formula & symmetry & method & remark & magnetic moment per atom [μB per atom] \\
\hline
intermetallic ErScPt$_2$ & Fm$\bar{3}$m & GGA-PBE & 4f moments left out & 0.00 \\
sodium scandium selenide (NaScSe$_2$) & Cmmm & r²SCAN & - & 0.00 \\
hafnium iodide (HfI$_3$) & P6$_3$/mcm & r2SCAN+rVV10 & - & 0.00 \\
chromium boride (Cr$_2$B) & I4/mcm & GGA-PBE & - & 0.00 \\
CoCl2 & Cmce & r2SCAN+rVV10 & - & 0.00 \\
kotulskite (PdTe) & P6$_3$/mmc & GGA-PBE & - & 0.00 \\
K2MnTeO6 & P-6m2 & r2SCAN+U & - & 0.00 \\
cesium platinum sulfide (CsPt$_2$S$_3$) & R$\bar{3}$m & HSEsol & - & 0.00 \\
ordered YCuSe$_{0.5}$S$_{1.5}$ & P$\bar{1}$ & r2SCAN+D4 & - & 0.00 \\
KRh(CN)$_2$ & Cmcm & r²SCAN & - & 0.00 \\
yttrium gold antimonide (Y$_5$Au$_2$Sb) & I4/mcm & GGA-PBE & - & 0.00 \\
NaFe3N & P4mm & r²SCAN & - & 0.00 \\